Within r2SCAN, Ca₂Ir₂Ge₂B (C2/m, no. 12) is found to have a calculated band gap with SOC of 0.00 eV.
CaZrPt (P4/nmm, no. 129) was studied in r2SCAN, where its calculated band gap with SOC equals 0.00 eV.
Within r2SCAN, ZrTaNi₂ (Amm2, no. 38) is found to have a calculated band gap with SOC of 0.00 eV.
Within HSE06, PdPt₃Te₈ (C2/m, no. 12) is found to have a calculated band gap with SOC of 0.00 eV.
PdPt₂Te₂ (P1̄, no. 2) was studied in HSE06, where its calculated band gap with SOC equals 0.00 eV.
ordered YTe₀.₂₅Se₀.₂₅S₀.₅ (P2/m, no. 10) was studied in HSE06, where its calculated band gap with SOC equals 0.00 eV.
Dy₄Sb₃ (I4̄3d, no. 220) was studied in r²SCAN+rVV10 (remark: 4f levels left out), where its calculated band gap with SOC equals 0.00 eV.
Within r²SCAN+rVV10, In₃SnSe₆ (P2₁/m, no. 11) is found to have a calculated band gap with SOC of 0.00 eV.